DFT results

Crystal & Symmetry & Method & Remark & Result \\
\hline
high-temperature V₃O₅ & C2/c, no. 15 & optB88-vdW//rev-vdW-DF2 & not checked against measurements; open d shells are described poorly without a U & ΔHf(298 K) from V(s) and O₂(g, 1 bar), harmonic approximation -2.574 eV per atom \\
C15 HfZn₂ & - & optB88-vdW//rev-vdW-DF2 & not checked against measurements & ΔfH at T = 298 K within the harmonic approximation -0.199 eV per atom \\